Co_5 cluster on the clean AlN(10-10) surface, lowest-energy structure lying parallel to the surface by r2SCAN+rVV10 (remark: the program warned about an electronic state) → minimum Co-Co interatomic distance in the cluster 2.13 Å, shortest interatomic distance to N in the surface 1.86 Å, total Bader charge of the cluster -0.14 e, net spin magnetisation of the cluster by Hirshfeld partitioning 9.7 μ_B, E_adh, frozen free-cluster reference (positive = bound) 9.56 eV
supported Co_4 cluster on bare α-MoO3(010), lowest-energy structure lying parallel to the surface by r2SCAN+rVV10 (remark: may include a change of the surface itself; an atom lies within the surface; the flat form isn't level) → minimum Co-Co interatomic distance in the cluster 2.35 Å, shortest interatomic distance to O in the surface 1.81 Å, total Bader charge of the cluster 3.60 e, net spin magnetisation of the cluster by Hirshfeld partitioning 6.7 μ_B, E_adh, frozen free-cluster reference (positive = bound) 10.70 eV